DFT-r2SCAN run on tetragonal InO8P2Y (I-4m2) finished: mass-specific isochoric heat capacity at 298 K = 0.504 kJ/(kg K)
r²SCAN+rVV10 run on rhombohedral ordered Hg0.5Cd0.5S (R3m) finished: mass-specific isochoric heat capacity at 298 K = 0.247 kJ/(kg K)
DFT-r2SCAN run on SrAg2SnS4 (I222) finished: mass-specific isochoric heat capacity at 298 K = 0.339 kJ/(kg K)
r²SCAN+rVV10 run on rhombohedral Al2Te6Zn3 (R3) finished: mass-specific isochoric heat capacity at 298 K = 0.256 kJ/(kg K)
DFT-r2SCAN run on rhombohedral HfLi3S8Y3 (R-3m) finished: mass-specific isochoric heat capacity at 298 K = 0.475 kJ/(kg K)
DFT-r2SCAN run on tetragonal F8PbSr3 (I4/mmm) finished: mass-specific isochoric heat capacity at 298 K = 0.441 kJ/(kg K)
DFT-r2SCAN run on rhombohedral Al2Cr3CuS8 (R3m) finished: mass-specific isochoric heat capacity at 298 K = 0.569 kJ/(kg K)
DFT-r2SCAN run on BaNd2O4 (Pnma) finished: mass-specific isochoric heat capacity at 298 K = 0.310 kJ/(kg K)